First-principles data

With r2SCAN meta-GGA, we obtain for Hf4InPtN2 (space group P-6m2, #187) an average volume per atom of 16.0 Å^3/atom.
Calculations on MgPb4Se5 (space group R3m) with HSE06 hybrid DFT yield a computed VBM–CBM gap of 1.17 eV.